crystal & space group & system & theory & remark & result \\
\hline
zinc-blende ZnTe & - & interstitial S (Sᵢ) diffusion, doubly negative & r2SCAN & this method missed its lab check & ΔEm for three-dimensional migration 1.05 eV \\
ordered ZnSe₀.₇₅S₀.₂₅ & P4̄3m, #215 & Se_Zn defect & r2SCAN with HSE06 band edges & further charges may be stable & full width at half maximum of the emission band at 300 K for hole capture at charge -2 0.42 eV \\
Ba₂MgC₆O₆N₆ & R3̄, #148 & v_Mg defect & r2SCAN with HSE06 band edges & further charges may be stable & (-1/-2) level relative to the valence band maximum 1.56 eV; (-1/-2) level's depth below the conduction band minimum 4.14 eV \\
(111)-oriented W₆Fe₆C surface & Fd3̄m, #227 & terminated by 3 W over Fe and, on the other side, terminated by C over 3 Fe & r2SCAN & - & mean specific surface energy 3.36 J/m2; average of the principal surface stresses (mean of both faces, tension positive) 2.6 N/m \\
(0001)-oriented NiAs-type IrSn surface & P6₃/mmc, #194 & terminated by half a layer of Ir over Sn & r2SCAN & - & Ir surface-atom displacement along the outward normal, referenced to the slab center -0.24 Å \\
Na2Cu2ZrS4 & C2/m & Nb on Zr's site & r2SCAN with HSE06 band edges & - & number of unpaired electrons in the +1 charge state 0.00; number of unpaired electrons in the 0 charge state 1 \\
Ta₂Pd₃Se₈ & Pbam, #55 & F_Se defect, site 4h at 0.07 0.38 0.5 & r2SCAN with HSE06 band edges & - & number of unpaired electrons in the +1 charge state 0.00; number of unpaired electrons in the 0 charge state 1; number of unpaired electrons in the -1 charge state 0.00 \\
(110)-oriented PBr₇ surface & Pnma, #62 & terminated by Br over half a layer of Br, Br, P, half a layer of Br, 2 Br and Br, from the bulk band edges & HSE06 & - & ionization energy 6.8 eV \\